Computed values

When Ga2TeSe (space group R3m) is calculated with r2SCAN meta-GGA (remark: doubtful: it includes the strain energy of another functional's geometry), the formation energy is -0.54 eV/atom.
When antiperovskite Fe3NNi (at 3 GPa) is calculated with SCAN, the magnetic moment is 1.71 μB/atom. In experiments on Fe3NNi (Pm-3m) at ambient pressure, the saturation moment per atom is 1.44 μB.
When ordered BaHf0.5Zr0.5O3 (space group No. 123) (-2.4% equibiaxial strain in (110), other strain components zero) is calculated with DFT (PBEsol) (remark: without LO-TO splitting), the highest zone-center phonon is 825 cm-1.
When PtS (platinum(II) sulfide) (space group No. 131) (+1.5% biaxial strain parallel to (100)) is calculated with MACE-MPA-0 (machine-learned potential), the energy relative to the unstrained cell is 6.255 meV/atom and the mean in-plane stress, positive in tension is 3.443 GPa.
We ran DFT-LDA on ordered W0.5Mo0.5STe (space group No. 187) (+1.5% biaxial strain parallel to (0001)) and found that its calculated band gap is 0.00 eV.
We ran DFT (PBEsol) on HfZr5N6 (space group C2/m) and found that its lowest optical phonon at the zone centre (negative if imaginary) is 125.1 cm⁻¹.
We ran GW (G0W0@PBE) on AsTaO4 (space group Cmmm) (started as P-1) and found that its calculated band gap is 1.89 eV.
We ran DFT (PBE) on NiWF6 (space group R-3) (remark: doubtful) and found that its volume is 13.9 Å³/atom.